| Crystal | Space group | Theory | Ca 3d PDOS at EF (states/eV/Ca atom) | Ag 4d PDOS at EF (states/eV/Ag atom) | Zn 3d PDOS at EF (states/eV/Zn atom) |
|---|---|---|---|---|---|
| Ca3Ag4Zn2 | C2/m | r2SCAN | 0.46 | 0.029 | 0.005 |